Calculated properties

At the ωB97X-D3(BJ) level, the pre-reactive complex for the protonolysis reaction IrClF5 + HCl → IrCl2F4 + HF in the gas phase (spin-3/2 state) shows a molar entropy at 298 K and 1 bar referenced to the isolated reactants of -126.2 J/(mol K), a d(Cl–Cl) of the additional bond between the reactants of 2.57 Å, a Cl–Cl Mayer bond order (additional bond between the reactants) of 0.47, a Hirshfeld partial charge summed over the first reactant's atoms of -0.10 e and an integrated spin density on the atoms of reactant 1 of 2.41.
According to RPBE//r²SCAN+rVV10, the removal of one surface atom as SiF2(g) on (2×1)-reconstructed Si(100) with one Br on every dimer atom after Br→F exchange of 3.4 per nm² (A = 1.18 nm² per surface cell) (remark: not checked against measurements; an upper bound) has a lowest removal energy found among the sites, with any ligands supplied by the surface of 3.98 eV.
At the HSE06 hybrid DFT level, Ge on Si's site next to vanadium (V, which isn't a vacancy) on Si's site in 4H-SiC [P63mc] (4H polytype, charge 0, spin 1/2, on the hexagonal site of Si and the quasi-cubic site of Si, about Cs symmetry, nucleus: Si with 4 C at 1.86 to 1.90 Å, 3.15 Å from the atom with the most spin, mean of 2 alike) shows a Voronoi atomic spin population ρ of 0.008 electrons, a s-orbital spin population in the atom's PAW sphere of 0.003 electrons and a p contribution to the site's PAW-sphere spin magnetisation of 0.004 electrons.
According to DFT (PBEsol), interstitial N next to a vacancy of Ru in RuAl [Pm-3m] (remark: not checked against measurements) has a ΔEf relative to the most stable N site (Ru-rich limit set by E_f = 0 for a native defect) of 1.90 eV, a ΔEf relative to the most stable N site (Al-rich limit set by E_f = 0 for a native defect) of 0.76 eV and a defect formation energy relative to the lowest-energy N site, with chemical potentials halfway between their extremes of 1.33 eV.
At the HISS level, an O vacancy complexed with substitutional Hf on the Ga site in monoclinic gallium oxide (Ga site with 6 O at avg. 2.00 Å and O site with 4 Ga at avg. 2.01 Å, spin moment 1 μB for charge +2 and 0 μB for charge +1, metastable state at charges +2 and +1) (remark: one charge is never the lowest (negative U); the pair isn't bound at some charges; such values missed their lab check) shows a vertical PL energy, conduction band electron captured by the defect at q = +2 of 1.04 eV and a vertical absorption energy for exciting an electron from the defect at charge +1 to the conduction band of 3.75 eV.
At the r²SCAN ΔSCF on r²SCAN+rVV10 geometries level, a Cl atom (bonded to Si, and to Cu of the surface) of intact adsorbed SiMe3Cl on bare Cu(100) (coverage 0.99 per nm²) (remark: not checked against measurements) shows a core-level Cl 2p3/2 binding-energy shift (relative to Cl bonded to Si in gaseous SiMe3Cl, after adding the adsorbate-free surface's work function) of -0.80 eV, an initial-state part of the Cl 2p3/2 shift (relative to Cl bonded to Si in gaseous SiMe3Cl, after adding the adsorbate-free surface's work function) of 1.49 eV and a final-state (screening) part of the Cl 2p3/2 shift (relative to Cl bonded to Si in gaseous SiMe3Cl, after adding the adsorbate-free surface's work function) of -2.29 eV.
At the r²SCAN+rVV10 level, Ni_3 cluster on bare TiSi2(001) with the C54 (Strukturbericht) structure (most stable isomer identified, with any surface reaction) (remark: may include a change of the surface itself; it reacts with the surface, and a lower structure may well be missing; the thin slab distorts; the surface is metastable, as it has a lower form) shows a min. d(Ni–Ni), intracluster of 2.34 Å, a minimum distance to surface Si atoms of 2.10 Å, a cluster net charge from Bader analysis of -2.78 e, a total Hirshfeld spin moment of the cluster of 0.0 μ_B and an adhesion energy relative to the free cluster frozen in its supported geometry (positive = bound) of 13.56 eV.
According to r2SCAN meta-GGA, substitutional Zn on the Hf site in zircon-type hafnium silicate (total magnetization (μB): 1 for q = -1, 0 for q = -2) (remark: one charge is never the lowest (negative U); less sure for a partly filled level; from an extrapolated curve; such barriers missed their lab check, and real ones can be far lower) has an Eb,p (classical, CC diagram, q = -2 before capture) of 0.00 eV and a Marcus barrier for hole capture in charge state -2 of 0.00 eV.
According to HSE06 hybrid DFT, the H interstitial complexed with substitutional W on the Hf site in m-hafnium oxide (spin magnetic moments of 1 and 2 μB in charge states +2 and +1, respectively, metastable in charge state +1) (remark: the pair isn't bound at some charges) has a mass-weighted displacement ΔQ between charge states +2 and +1 of 1.71 amu^½ Å and a maximum atomic displacement between charge states +2 and +1 of 0.11 Å.
According to r2SCAN meta-GGA, ZnO (zinc oxide) [P63mc] (wurtzite phase, (10-10) biaxial tension, equal in-plane strains, zero stress normal to the plane) (remark: not checked against measurements; approximate; only a few wavevectors were tested) has an ideal strength (true stress, limited by elastic instability) of 21.5 GPa and a biaxial ε_eng at instability onset of 12.8 %.
At the r2SCAN meta-GGA level, Ni on Ga's site at the Ga core of the 90° Shockley partial in GaP [F-43m] (Burgers vector 1/6⟨112⟩, line along ⟨110⟩, glide plane (111), core structure: glide set, with the double-period reconstruction, one defect per 15.4 Å of line) shows a distance between Ni and its closest neighboring atom at the core, charge 0 of 2.19 Å, a net atomic charge of Ni at the dislocation core from Löwdin population analysis, charge state 0 of 0.69 e, a Hirshfeld moment on the Ni atom at the dislocation core (q = 0) of 0.76 μ_B, a distance of the lowest-energy site from the dislocation core centre, charge state 0 of 2.8 Å and an excess Voronoi volume of its most stable site in the clean dislocation core, for charge state 0 of 5.8 %.
At the r²SCAN+rVV10 level, the etch step *AlCl2 + HCl(g) → *AlCl2-Cl + H (on 1 Cl) (HCl splitting its H-Cl bond; once the site has reacted with 2 HCl) on pristine α-Al2O3(1-102) (1.22 nm² slab model) (remark: not checked against measurements; a lower path may exist; other bonds change too; the product isn't quite the equation's) shows a back-reaction barrier of 0.38 eV.
At the r2SCAN meta-GGA level, Ti at the Σ3 symmetric tilt boundary with (112) boundary plane and [1-10] tilt axis in fcc Ir (Ir substitutional site, 0.5 Å off the boundary plane, 1 solute/0.72 nm²) (remark: this method missed its lab check) shows a solute segregation energy, referenced to a substitutional site in bulk Ir (negative values favour segregation) of 0.36 eV.
At the r2SCAN meta-GGA level, a free-standing [0001] nanowire (d = 0.45 nm) of intermetallic Al3Ir [P63/mmc] (8-atom Al6Ir2 repeat unit, axial transport at 300 K) (remark: not checked against measurements; partly reconstructed from the ideal cut; magnetic here, unlike the bulk, perhaps spuriously; another spin state competes) shows a ballistic conductance for a Fermi level shift of -0.2 eV of 1.93 G₀, a ballistic conductance for a Fermi level shift of -0.1 eV of 2.09 G₀, a ballistic conductance for a Fermi level shift of +0.1 eV of 1.57 G₀ and a ballistic conductance for a Fermi level shift of +0.2 eV of 1.28 G₀.
According to r²SCAN on HSE06 geometries, substitutional F on the O site complexed with substitutional Al on the Ge site in α-quartz germanium dioxide [P3121] (q = +1, S = 1/2, approximately C1 symmetry) (remark: HSE06, which gave the structure, may spread the hole too far) has a net unpaired spin on all aluminum atoms combined of -0.01 electrons, a net unpaired spin on all fluorine atoms combined of 0.00 electrons, a net unpaired spin on all germanium atoms combined of -0.02 electrons and a net unpaired spin on all oxygen atoms combined of 1.03 electrons.
According to r2SCAN meta-GGA, a regular Ge-Ge bond near the GeO2/Ge(001) interface with 2 H atoms added (Ge side of interface 1, d = 1.1 Å) (remark: one site in one model; one charge is only metastable; the passivant doesn't stay bonded at the defect; its depth differs with its charge; the same calculation in HSE06 missed its lab check) has an ε(+2/0) − E_VBM, Ge of -0.04 eV.
At the r2SCAN meta-GGA level, an O atom (bonded to 4 In; 2.56 Å from the defect) at interstitial H (charge -1; as H on metal; nearest metals Ga at 1.6 Å, In at 2.9 Å, In at 3.1 Å, Zn at 3.2 Å and In at 3.3 Å) in a-InGaZnO (In:Ga:Zn = 10:1:1) (remark: not checked against measurements; a learned potential made the glass; the structure isn't a minimum in HSE06; usually not the lowest form at this charge; without the cell's charged background, about 0.2 eV higher per unit of positive charge; with the core hole its sign may differ) shows a ΔEB(O 1s, initial state) with respect to the pristine-film O average of 0.48 eV and an initial-state chemical shift of the O 1s XPS binding energy from the same atom's defect-free value of -0.01 eV.
According to r2SCAN meta-GGA, Cl substituting for Cu at the coincidence interface of Al-terminated θ-CuAl2(001) with Ti(0001) (solute substituted into the most open Cu site, one per 1.08 nm², 3:15 surface cells matched, rotation angle 15°, Ti strains 0.1% and -3.6%) (remark: not checked against measurements; an idealized interface, with no sites tried inside the Ti; the partner has distorted; may depend strongly on the coverage; the host has moments that may be an artifact; the interface was relaxed in a higher electronic state; the solute relaxes over 1 Å off that site) has a segregation energy from its most stable form, off the lattice sites beside an empty Cu site, in bulk CuAl2 (negative if bound) of -1.97 eV.
According to HISS, substitutional Sc on the Ti site in anatase titanium dioxide (total magnetization (μB): 1 for q = 0, 0 for q = -1) (remark: the same atoms are lower as another defect) has a mass-weighted displacement ΔQ between charge states 0 and -1 of 2.68 amu^½ Å and a maximum atomic displacement between charge states 0 and -1 of 0.23 Å.
According to HSE06 on r²SCAN geometries, a Ga atom (bonded to 4 O; 3.48 Å from the defect) at interstitial H (charge -1; as H on metal; nearest metals Ga at 1.5 Å, Ga at 2.6 Å, Ga at 2.8 Å, Ga at 3.4 Å and Zn at 3.4 Å) in a-InGaZnO (In:Ga:Zn = 1:2:1) (remark: such values missed their lab check; a learned potential made the glass; usually not the lowest form at this charge; includes a lasting rearrangement of the glass) has a ⁷¹Ga quadrupole coupling C_Q (eQV_zz/h) of 12.5 MHz.
According to rev-vdW-DF2, the band of the Hf-N stretch of NH2 bonded to Hf (the lower in wavenumber of 2 such; one mode per cell) at the reacting site before the step N-HfCl(NH2)2* + NH3 → N-Hf(NH2)3* + HCl (earlier: HfCl4 binds at N-H and loses Cl as HCl, then NH3 replaces the grafted group's Cl with NH2, releasing HCl (twice)) on (0001)-oriented β-Si3N4 with 6.0 NH2 and 6.0 NH surface species per nm² (A_cell = 1.5 nm²) has an average length of the stretching bonds of 2.146 Å.
According to r2SCAN meta-GGA, Li diffusion via vacancies in PtAl2 (platinum dialuminide) [Fm-3m] (substitutional on the Al site, paired with V_Al) has a q_Bader(Li) at the transition state of 0.85 e, a local magnetic moment on Li in the transition state of 0 μ_B, a V_rel (saddle point) of -4.6 Å³, a d_min(Li-Pt) at the TS of 2.58 Å and a d_min(Li-Al) at the TS of 2.87 Å.
At the ωB97X-D3(BJ) level, gaseous CoF(iPr-amd)⁺ (quintet, cation of: (N,N'-diisopropylacetamidinato)fluorocobalt) (remark: a ground state's spin is unsure) shows a net Hirshfeld charge on the Co atom of 0.58 e, a net Hirshfeld charge on the F atom of -0.30 e, a ligand Hirshfeld charge, N,N'-diisopropylacetamidinate of 0.72 e, a Hirshfeld spin population on the Co atom of 2.77, a Hirshfeld spin population on the F atom of 0.15 and a Hirshfeld spin population on the N,N'-diisopropylacetamidinato ligand of 1.08.
At the TASK on r²SCAN+rVV10 geometries level, a shorted capacitor of polar (Pca21) Hf0.5Zr0.5O2 (001) between O-ended RuO2(100) electrodes (8 cation planes thick, ordered alloy, rutile RuO2 strained to fit the film, abrupt single-domain model, polarization counted from cubic fluorite, with 1/2 O removed and 1/2 N added for each outermost cation at its top interface, polarized away from the top interface) (remark: the same calculation in HSE06 missed its lab check; an electrode reconstructed; sensitive to spin) shows an n-type SBH (polarization away from the interface) of 3.43 eV, a Schottky barrier for electrons ΦBn (P toward the contact) of 2.36 eV, a p-type Schottky barrier with polarisation pointing away from the interface of 1.89 eV and a hole Schottky barrier height with polarization pointing toward the interface of 2.96 eV.
According to r²SCAN-D4//ωB97X-D3(BJ), the protolytic elimination of CH4 from SiHI2CH3 + HI to form SiHI3 in the gas phase has a heat of reaction ΔH at 298 K of -66.2 kJ mol⁻¹.
According to DFT (PBEsol), the band of the Si-O stretch of O bonded to Ge and Si (mixed with the Ge-O stretch of O bonded to Ge and Si; one mode per cell) at the reacting site after the step Ge-O-H* + HfCl4 → Ge-O-HfCl3* + HCl (earlier: GeCl4 binds at O-H and loses Cl as HCl, then H2O replaces the grafted group's Cl with OH, releasing HCl (three times)) on low-cristobalite SiO2(101) (single-silanol coverage: 4.9 nm⁻²) (A_cell = 1.6 nm²) (remark: the product may have lower forms) has an average length of the stretching bonds of 1.629 Å.
At the r2SCAN meta-GGA level, Ta_i diffusion in ZrB2 (zirconium diboride) [P6/mmm] shows a Bader charge of Ta in the lowest-energy configuration of 1.09 e, a m_Ta, lowest-energy state of 0 μ_B, a ΔV_rel (ground state) of 31.1 Å³ and a minimum Ta-B distance in the ground state of 2.03 Å.
At the r²SCAN+rVV10 level, Sn_2 cluster adsorbed on a freestanding MoS2 monolayer with a top-side S vacancy concentration of 1/16 (lowest total energy among the structures sampled, no cluster-surface reaction) (remark: this method missed its lab check; each separated part has a vacancy of its own; the flat form isn't level) shows an energy per atom to break the cluster up completely into isolated adatoms on the surface of -0.33 eV and an E_(N−1) + E1 − EN (adsorbed clusters and isolated adatom) of -0.67 eV.
According to HSE06 hybrid DFT, an interstitial H atom near the interface of HfO2 with GaAs(110) (6.2 Å into the GaAs from interface 2, the lower (110) face of GaAs against HfO2, bonded to 1 As + 1 Ga at charge +1, bonded to 1 Ga at charge -1) (remark: one site in one model; its depth differs with its charge; this method missed its lab check) has a spacing of the (q/q−1) and (q+1/q) charge transition levels, U_eff = ε(q/q−1) − ε(q+1/q), at q = 0 of -0.92 eV.
At the LAK on r²SCAN geometries level, an In atom (bonded to 5 O; to 6 O without the defect; 3.69 Å from the defect) at an O vacancy holding two H (charge +2; as one H on metal and a hydroxyl; the missing O was bonded to 3 In; nearest metals In at 2.1 Å, In at 2.1 Å, In at 2.2 Å, In at 3.0 Å and In at 3.5 Å) in a-InGaZnO (In:Ga:Zn = 4:1:1) (remark: such values missed their lab check, which had only other elements; a learned potential made the glass; the structure isn't a minimum in HSE06; the sign means little, as η is near 1) shows a ¹¹⁵In NMR quadrupolar coupling parameter C_Q of -210 MHz.
According to G0W0@r²SCAN + r²SCAN+rVV10 relaxation energies, interstitial P in zinc-blende CdTe [F-43m] (remark: a lower state may be missing; spin-orbit coupling matters here, and is left out; not converged with the cell's size; not checked against measurements) has a (+/0) CTL above the VBM of 1.08 eV and a (0/-) CTL above the VBM of 1.28 eV.
According to rev-vdW-DF2, Ni(CH3CH(CH2)NC(CH3)NCH(CH3)CH3)(iPr-amd) adsorbed on Ni/Si-terminated NiSi(010) (axes b < a < c) (iPr-amd: N,N'-diisopropylacetamidinate) (remark: this method missed its lab check; the surface itself rearranges; some starts fell apart, so it may be short-lived) has a reaction energy to form it from solid nickel and gaseous CH4, NH3 and H2 of 10.25 eV.